Simulation summary

zinc-blende ZnTe by HSE06 -> computed VBM–CBM gap 2.32 eV; vs lab value: band gap 2.2 eV (approximate)
Pb7TiO16 (Immm) by HSE06 -> volume per atom 13.4 Å³ per atom
HgCd3Te4 (I-42m) by DD-RSH-CAM with spin-orbit coupling -> computed VBM–CBM gap 1.18 eV; vs lab value: Cd0.75Hg0.25Te (alloy, F-43m): optical gap 1.03 eV (film, electrodeposited, annealed at 300 C, optical absorption)
ordered BeTe0.75Se0.25 (P-4m2) by derived from AMSET without the carriers' screening of phonons (r2SCAN's bands fitted to HSE06's, with spin-orbit coupling), and from the phonons' Boltzmann equation (r2SCAN+rVV10) -> ZT_max (p-type, T = 600 K, κph scaled from 300 K) 0.037
CsRb2Ho(PO4)2 (P-3m1), (0001) surface plane by r2SCAN (remark: may be polar) -> specific surface energy 0.77 J m⁻²
Mn3Co4Al (I4/mmm), j: 0.2, double counting: fixed, bands: r2scan, kelvin: 600 by r2SCAN+DMFT at 600 K with J = 0.2 eV and a fixed double counting -> sensitivity of the electrical resistivity to a factor-of-ten decrease in the assumed scattering rate 50 %
CaNiSiN (P4/nmm) by phonons alone in r2SCAN, at 300 K -> electronic mean free path ℓ at T = 300 K from r²SCAN, with any spin–orbit coupling correction included 9.5 nm, resistivity due to electron-phonon scattering at 300 K 27.34 uOhm cm
ZnSiAsP (Cc), (010) surface plane by r2SCAN+rVV10 -> specific surface energy 1.01 J m⁻²
Sc2GeTe4 (C2/m) by HSE06 -> 300 K lattice thermal conductivity (LTC) along a from the Peierls–Boltzmann equation using HSE06 0.78 W/(m K), κL along b at 300 K (BTE, HSE06) 1.04 W/(m K), κL,c (300 K, BTE, HSE06) 0.84 W/(m K), thermal-conductivity-weighted median phonon mean free path at 300 K from HSE06 BTE calculations 7.9 nm, directionally averaged lattice thermal conductivity κL of the isotopically pure crystal at 300 K from the HSE06 phonon BTE 0.89 W/(m K), HSE06-BTE ratio of four-phonon to total scattering for heat-conducting modes at T = 300 K 16.3 %
Co2Pt (Pnma) by r2SCAN -> computed VBM–CBM gap 0.00 eV
La2GeCl2 (P-3m1) by r2SCAN -> bulk modulus 24 GPa
Ti3Co3Ga (Cmcm) by linear response in r2SCAN -> λ 0.46
Lu2UO6 (P321), temperature: 900, carriers: electrons, doping: 19 by r2SCAN -> n-type power factor anisotropy at 900 K (AMSET, best-axis peak over worst-axis value at the same doping) 255.6, peak dimensionless figure of merit for electron carriers at 900 K with an assumed phonon thermal conductivity κph 0.03, deformation potential Ξ of the conduction band 0.7 eV, electronic relative permittivity εel provided to AMSET 4.4, total (electronic + ionic) dielectric constant passed to AMSET 14.0, effective polar optical phonon energy 60 meV
SiS (Cmcm) by r2SCAN -> electronic contribution to the dielectric constant from r2SCAN 7.05
ZrSn2O6 (P-31m) by HSE06 -> computed minimum direct energy gap 5.06 eV
rhombohedral perovskite BiAlO3 by r2SCAN+rVV10 -> r2SCAN-BTE κl ∥ a at 300 K 4.99 W/(m K), lattice thermal conductivity along the b axis at 300 K (BTE, r2SCAN) 4.99 W/(m K), lattice thermal conductivity κL in the c direction at 300 K from the phonon BTE with the r2SCAN functional 5.43 W/(m K), Λ50 at 300 K (phonon BTE, r2SCAN) 43.3 nm, Tr(κL)/3 of the isotopically pure material at 300 K (BTE, r2SCAN functional) 5.14 W/(m K), relative weight of four-phonon processes in the scattering of heat-conducting phonons at 300 K (r2SCAN Boltzmann transport) 11.6 %
HgSbAs (R3m) by r2SCAN+rVV10, from the Fermi surface -> mean plasma energy ħω_p 2.54 eV
scheelite-type CaZnF4 by r2SCAN -> shear modulus 18 GPa, Young modulus 51 GPa
LuPaO4 (P4/mmm) by r2SCAN -> bulk modulus 218 GPa
Nd2Zn6Ge3 (P-62m) by r2SCAN, from the optical spectrum -> Drude plasma frequency 1.86 eV
TiCrAs (P-62m) by r2SCAN, for the best-conducting or the mean polarisation (remark: above a zero of ε1 at 0.54 eV that is too damped to count) -> lowest plasmon resonance energy (max-conductivity or avg. polarization) 20.65 eV
bixbyite-type Zr2ON2 (Ibca) by r2SCAN+rVV10 -> shear modulus 100 GPa, Young modulus 261 GPa
BaAg(SO4)2 (C2/m) by HSE06, on the structure from r2SCAN -> ion-clamped dielectric constant 3.02
Ho2RuZn3 (R-3m), (10-11) surface plane by r2SCAN -> specific surface energy 1.42 J m⁻²
Zn2SeS (P-4m2) by derived from AMSET without the carriers' screening of phonons (r2SCAN's bands fitted to HSE06's, with spin-orbit coupling), and from the phonons' Boltzmann equation (r2SCAN) -> ZT_max (p-type, T = 900 K, κph scaled from 300 K) 0.232
Ca4Al6O13 (I-43m) by r2SCAN -> absolute ratio of negative- to positive-Grüneisen mode contributions to thermal expansion at 300 K, calculated with r²SCAN 63 %, fully quasi-harmonic mean linear thermal expansivity at T = 300 K computed with r2SCAN 1.5 10⁻⁶/K, mean linear CTE (300–1000 K) mismatch with 5 × 10⁻⁶/K (r2SCAN) 1.95 10⁻⁶/K
Zr2Ti2C3 (C2/m) by anisotropic Eliashberg theory in r2SCAN -> anisotropic Eliashberg Tc (r2SCAN, with any spin-orbit correction) 0.0 K
Nb2Co3Si (P63/mmc) by phonons alone in r2SCAN, at 300 K -> electronic mean free path ℓ at T = 300 K from r²SCAN, with any spin–orbit coupling correction included 1.2 nm, ρph(300 K) from r2SCAN with any SOC correction 122.46 uOhm cm
Sc2InC (P63/mmc) by r2SCAN+rVV10 -> density 4.89 g/cm³, energy above the lowest-energy combination of other phases 6 meV per atom, E_coh per atom 5.39 eV per atom, Fermi-level density of states 0.26 per eV per atom
ZnGa2GeN4 (Pmn21), temperature: 600, bands: hse06, carriers: holes, doping: 19 by AMSET without the carriers' screening of phonons (r2SCAN's bands fitted to HSE06's, with spin-orbit coupling) -> hole mobility at 600 K (AMSET) 9 cm² V⁻¹ s⁻¹, μh (AMSET, 600 K, second-best axis) 9 cm² V⁻¹ s⁻¹, polar optical phonon (POP) fraction of intrinsic hole scattering at 600 K 94 %, hole POP scattering rate at 600 K (undoped crystal) 120.2 per ps, μh (p = 10¹⁹ cm⁻³, 600 K, AMSET) 7 cm² V⁻¹ s⁻¹, AMSET electrical conductivity at 600 K for a hole concentration of 10¹⁹ cm⁻³ 11 S/cm
AgHg2GaS4 (I-42m) by HSE06 -> computed minimum direct energy gap 1.19 eV, computed energy gap including spin-orbit interaction 1.18 eV
olivine-type Mg2SnS4 by HSE06 -> min[E_CB2(k) − E_CB1(k)] for k near the CBM (HSE06, up to 5 eV) 0.03 eV